DFT results

With r²SCAN, we obtain for Cu5O4F [P1] a ΔH_f of -0.9 eV atom⁻¹.

With r²SCAN, we obtain for MgSnP2 [Pca21] a ΔH_f of -0.4 eV atom⁻¹.

Calculations on BaSrAg2Bi2 [Pnnm] with r2SCAN+rVV10 yield a ΔH_f of -0.7 eV atom⁻¹.

Calculations on BaCa2V18O48 [P-1] with r2SCAN+U yield a ΔH_f of -2.4 eV atom⁻¹.

With r2SCAN+rVV10, we obtain for Sb3S4 [Pnma] (no spin) a ΔH_f of -0.3 eV atom⁻¹.

Calculations on Cu3HgMnSbO6 [P1] with r2SCAN+U yield a ΔH_f of -1.1 eV atom⁻¹.

With r²SCAN, we obtain for Ba2NiAs2 [C2/m] a ΔH_f of -1.0 eV atom⁻¹.

Calculations on La2ScN3 [Pmmn] with r²SCAN yield a ΔH_f of -1.7 eV atom⁻¹.

With r2SCAN+rVV10, we obtain for NH4CuF3 [Fdd2] a ΔH_f of -1.2 eV atom⁻¹.

With r2SCAN+U, we obtain for ZnNi2ZrO5 [Pc] a ΔH_f of -2.1 eV atom⁻¹.

With r2SCAN+U, we obtain for KLiTiF5 [P4/nmm] a ΔH_f of -3.4 eV atom⁻¹.

Calculations on ZnGa2As2 [Pmn21] with r2SCAN+rVV10 yield a ΔH_f of -0.3 eV atom⁻¹.

With r²SCAN, we obtain for BeGa2GeN4 [Pc] a ΔH_f of -0.7 eV atom⁻¹.

Calculations on AgCuGeSe3 [Cc] (spin-unpolarized) with r2SCAN+rVV10 yield a ΔH_f of -0.2 eV atom⁻¹.

Calculations on KCu2H3S2O10 [C2/m] with r²SCAN yield a ΔH_f of -1.3 eV atom⁻¹.

Calculations on NdZn11 [Pm-3m] with r²SCAN yield a ΔH_f of -0.2 eV atom⁻¹.